Calculated properties

DFT (LDA) gives monoclinic Ga2In2As3P (space group C2, #5) a mixing energy relative to InGaP2 and InGaAs2 in the I-42d structure of 2.654 meV/atom. WC gives monoclinic GaInAsP (space group Cc, #9) (remark: doubtful: it includes the strain energy of another functional's geometry) a mixing energy relative to InGaP2 and InGaAs2 in the I-42d structure of 3.080 meV/atom.